{"formula": "interstitial F in the subsurface of Si-terminated IrSi(011)", "case": "axes b < a < c, the most weakly bound atom of an adsorbed layer of 5.1 F atoms/nm² (4 per cell), with the others left on the surface, most stable site 2.15 to 4.3 Å deep", "xc": "rev-vdW-DF2", "remark": "a whole plane shifted sideways, so it may depend on the slab's size", "frequency ν of the softest of the three localized F modes with the host held fixed [1/cm]": 235, "middle of three vibrational eigenfrequencies with only the F atom free to move [1/cm]": 356, "F local vibrational mode (LVM) frequency, highest of three, host frozen [1/cm]": 473}